- biaxially strained (+1.5%) clean Si(001)-(2×1), reaction SiHCl3(g) → SiHCl2* + Cl* (dissociative adsorption; the two halves go to the two atoms of one dimer) at whichever two nearby dimer atoms give the lowest path (bare Si and bare Si), A = 2.44 nm² per surface cell: r2SCAN+rVV10 R(Si-Si) in the transition-state geometry, new bond 3.06 Å, transition-state interatomic distance of the Cl–Si bond made in the reaction 2.39 Å, TS bond length of the Si–Cl bond that is cleaved 2.16 Å, lower bound on the imaginary vibrational wavenumber of the transition state 87 cm⁻¹